compound, symmetry, method, result
CuGdOS, P4/nmm, r²SCAN shifted to the HSE06 gap, onset of direct absorption at 1 per μm 2.82 eV; calculated onset above band gap 0.06 eV; onset of direct absorption at 10 per μm 3.53 eV; direct absorption at 589 nm 0.00 per μm; efficiency of an ideal solar cell 0.5 μm thick by direct absorption 6.5 %
Rh2Ca2Ge, Fdd2, DFT (r2SCAN), width of hyperbolic range 0.00 eV; mean interband ε2 from 800 to 2500 nm 29
stannite-type HgCu2GeS4, -, DFT (r2SCAN), "electrons per atom (filled shells, Ge 4p) 2.2; electrons per atom (filled shells, S 3p) 4.8; band centre from the valence band top (filled shells, S 3p) -4.14 eV"
MoInNa2F8, Cmmm, r²SCAN+U, hole mass (along a) 8.5 m_e; hole mass (along b) 17 m_e
AlNi2La2, Immm, DFT (r2SCAN), unscreened plasma energy of free electrons 3.47 eV; lowest plasmon 12.25 eV; plasmonic quality −ε1/ε2 at 633 nm 0.14; sunlight absorbed by an opaque piece 39 %; daylight through a 10 nm film 22 %; width of hyperbolic range 0.00 eV
PdIr3La4, Pmm2, DFT (r2SCAN), energy of formation -0.79 eV/atom
CaMgBr4, C2/m, r²SCAN+SOC, r2SCAN gap with the coupling 4.72 eV
Al3GaIr2Sc2, Cm, DFT (r2SCAN), permittivity at 633 nm (ε1) -2.5; permittivity at 633 nm (ε2) 17